Simulation summary

When the gas-phase reaction Hf(tBu)(NMe2)3 → HfH(NMe2)3 + Me2C=CH2 is calculated with transition-state theory on r2SCAN-D4//PBE0-D3(BJ) (remark: not checked against measurements), the log10 of the high-pressure rate constant in s⁻¹ (200 °C) is -1.5, the log10 of the high-pressure rate constant in s⁻¹ (300 °C) is 1.1 and the log10 of the high-pressure rate constant in s⁻¹ (400 °C) is 2.9. When the reaction Hf(NMe2)4 → C8H23HfN4* + H* (by C-H scission; Hf(NMe2)4 = tetrakis(dimethylamido)hafnium) at a full inhibitor layer of benzenethiol (bound by PhSH → C6H5* + S* + ½ H2; 2.0 per nm²), less one molecule per cell, on pristine W(110) (1.48 nm² of surface per supercell) is calculated with r2SCAN+rVV10, the reacting C-H distance at the transition state is 1.47 Å, the reacting H-W distance at the transition state is 1.82 Å and the reacting C-W distance at the transition state is 2.44 Å. When monoclinic Hf<sub>0.5</sub>Zr<sub>0.5</sub>O<sub>2</sub> (P21/c) alloyed with Ge at 6.25% of the metal sites (epitaxial constraint: polar phase (001), biaxial strain -3%, orientation of lowest energy for this phase, 1 SQS, Hf<sub>15</sub>Zr<sub>15</sub>Ge<sub>2</sub>O<sub>64</sub>) is calculated with LDA (remark: not checked against measurements), the calculated band gap (counting any defect levels) is 3.42 eV. When the gas-phase bond fission of IrOI yielding IrO + I is calculated with PBE0-D3(BJ)//ωB97X-D3(BJ) (remark: not checked against measurements; a ground state's spin is unsure), the bond dissociation energy at 0 K is 2.81 eV. We ran r2SCAN+rVV10//rev-vdW-DF2 on the step in which adsorbed CH<sub>3</sub>CH(CH)NCHCNC(CH<sub>2</sub>)CH<sub>2</sub> and adsorbed O react to give adsorbed CH<sub>3</sub>CH(C)NCHCNC(CH<sub>2</sub>)CH<sub>2</sub> and adsorbed OH on Ni(111) (remark: not checked against measurements; its magnetic state may differ from rev-vdW-DF2's) and found that its reaction energy (each species adsorbed separately) is 0.07 eV. When the gas-phase dissociative ionization e⁻ + SeOCl → SeCl⁺ + O + 2 e⁻ is calculated with B2GP-PLYP-D3(BJ)//ωB97X-D3(BJ) (remark: not checked against measurements), the thermochemical threshold energy at 0 K is 13.15 eV. When La on Al's site in Al2La (Fd-3m) is calculated with RPBE + dilute-defect thermodynamics with r2SCAN vibrations (remark: not checked against measurements), the log10 of the equilibrium concentration per lattice site at 400 °C (stoichiometric crystal) is -12.4, the log10 of the equilibrium concentration per lattice site at 400 °C (0.2 at.% excess Al) is -20.5 and the log10 of the equilibrium concentration per lattice site at 400 °C (0.2 at.% excess La) is -2.7. We ran r2SCAN on Sb-doped Si (Fd-3m, 7.7×10²⁰ cm⁻³, 1.56 at.% substitutional Sb) (periodically repeated neutral impurity with -43m point symmetry, at the pure host's r2SCAN lattice constants) (remark: not checked against measurements) and found that its mean nearest-neighbor distance of Sb is 2.559 Å, its displacement of Sb from the lattice site is 0.00 Å and its mean nearest-neighbor distance of the replaced atom in the undoped host is 2.357 Å.